polar o-HfO$_2$ co-doped on the cation sublattice with Ba (6.25%) and W (6.25%), stress-free, one quasi-random Hf28Ba2W2O64 cell, single domain, axis 1 the long one and 3 along the polarization as counted from fluorite by DFT-PBEsol (remark: not checked against measurements) -> stiffness tensor element c$_{44}$ 79 GPa, stiffness tensor element c$_{55}$ 71 GPa, stiffness tensor element c$_{66}$ 105 GPa
Pca2₁ Hf$_{0.75}$Zr$_{0.25}$O$_2$ with 3.12% Si on the cation sites, stress-free, one quasi-random Hf23Zr8SiO64 cell, single domain, axis 1 the long one and 3 along the polarization as counted from fluorite by DFT (LDA) (remark: not checked against measurements) -> stiffness tensor element c$_{44}$ 88 GPa, stiffness tensor element c$_{55}$ 86 GPa, stiffness tensor element c$_{66}$ 127 GPa
Pca2₁ Hf$_{0.25}$Zr$_{0.75}$O$_2$ with 6.25% Si on the cation sites, stress-free, one quasi-random Zr23Hf7Si2O64 cell, single domain, axis 1 the long one and 3 along the polarization as counted from fluorite by r²SCAN+rVV10 (remark: not checked against measurements; a more distorted form of the stress-free polar phase is lower) -> stiffness tensor element c$_{44}$ 79 GPa, stiffness tensor element c$_{55}$ 46 GPa, stiffness tensor element c$_{66}$ 95 GPa
polar orthorhombic (Pca21) ZrO2 with Si on 3.12% of the cation sites and Ce on 3.12% of the cation sites, stress-free, one quasi-random Zr30SiCeO64 cell, single domain, axis 1 the long one and 3 along the polarization as counted from fluorite by DFT-r2SCAN (remark: not checked against measurements) -> stiffness tensor element c$_{44}$ 74 GPa, stiffness tensor element c$_{55}$ 62 GPa, stiffness tensor element c$_{66}$ 101 GPa
HfO$_2$:Y (Pca2₁, 12.5% cation-site substitution, 3.12% of O sites vacant for charge balance), (001) film at +2% biaxial strain, one quasi-random Hf28Y4O62 cell, single domain, axis 1 the long one and 3 along the polarization as counted from fluorite by DFT (LDA) (remark: not checked against measurements) -> stiffness tensor element c$_{44}$ 77 GPa, stiffness tensor element c$_{55}$ 65 GPa, stiffness tensor element c$_{66}$ 97 GPa
polar orthorhombic (Pca21) Hf0.5Zr0.5O2 with Ba on 6.25% of the cation sites and W on 6.25% of the cation sites, stress-free, one quasi-random Hf14Zr14Ba2W2O64 cell, single domain, axis 1 the long one and 3 along the polarization as counted from fluorite by r²SCAN+rVV10 (remark: not checked against measurements) -> stiffness tensor element c$_{44}$ 75 GPa, stiffness tensor element c$_{55}$ 59 GPa, stiffness tensor element c$_{66}$ 90 GPa
polar orthorhombic (Pca21) Hf0.75Zr0.25O2 with Ca on 6.25% of the cation sites and compensating vacancies on 3.12% of the O sites, stress-free, one quasi-random Hf23Zr7Ca2O62 cell, single domain, axis 1 the long one and 3 along the polarization as counted from fluorite by DFT (LDA) (remark: not checked against measurements) -> stiffness tensor element c$_{44}$ 85 GPa, stiffness tensor element c$_{55}$ 82 GPa, stiffness tensor element c$_{66}$ 114 GPa
polar o-Hf$_{0.5}$Zr$_{0.5}$O$_2$ co-doped on the cation sublattice with Si (3.12%) and Ce (3.12%), stress-free, one quasi-random Hf15Zr15SiCeO64 cell, single domain, axis 1 the long one and 3 along the polarization as counted from fluorite by DFT (LDA) (remark: not checked against measurements) -> stiffness tensor element c$_{44}$ 88 GPa, stiffness tensor element c$_{55}$ 92 GPa, stiffness tensor element c$_{66}$ 127 GPa
polar orthorhombic (Pca21) ZrO2 with Sc on 12.5% of the cation sites and W on 6.25% of the cation sites, stress-free, one quasi-random Zr26Sc4W2O64 cell, single domain, axis 1 the long one and 3 along the polarization as counted from fluorite by r²SCAN+rVV10 (remark: not checked against measurements) -> stiffness tensor element c$_{44}$ 83 GPa, stiffness tensor element c$_{55}$ 77 GPa, stiffness tensor element c$_{66}$ 113 GPa
polar orthorhombic (Pca21) Hf0.5Zr0.5O2 with Y on 3.12% of the cation sites and F on 1.56% of the anion sites, stress-free, one quasi-random Zr16Hf15YO63F cell, single domain, axis 1 the long one and 3 along the polarization as counted from fluorite by DFT-HSE06 (remark: not checked against measurements) -> stiffness tensor element c$_{44}$ 93 GPa, stiffness tensor element c$_{55}$ 85 GPa, stiffness tensor element c$_{66}$ 125 GPa
polar o-Hf$_{0.5}$Zr$_{0.5}$O$_2$ co-doped on the cation sublattice with Ga (3.12%) and P (3.12%), stress-free, one quasi-random Hf15Zr15GaPO64 cell, single domain, axis 1 the long one and 3 along the polarization as counted from fluorite by DFT-r2SCAN (remark: not checked against measurements) -> stiffness tensor element c$_{44}$ 80 GPa, stiffness tensor element c$_{55}$ 65 GPa, stiffness tensor element c$_{66}$ 103 GPa